DFT results

Task: estimate the r²SCAN result for Ga7Ge2 in Pmma.
Answer: enthalpy of formation 0.12 eV per atom

Task: estimate the r2SCAN+rVV10 result for (AsF3)(BF3) in P21.
Answer: enthalpy of formation -2.64 eV per atom

Task: estimate the r2SCAN+rVV10 result for Sr2Au2BiAs in No. 51.
Answer: enthalpy of formation -0.92 eV per atom

Task: estimate the r²SCAN result for La2WN4 in No. 70 (no spin).
Answer: enthalpy of formation -1.41 eV per atom